- LiZrS2 [R3m]: PBE (remark: without LO-TO splitting) highest Γ-point phonon frequency 336 cm-1
- Ga4Al2PAs5 [Cm]: PBEsol directionally averaged hole effective mass (harmonic mean) 0.145 m_e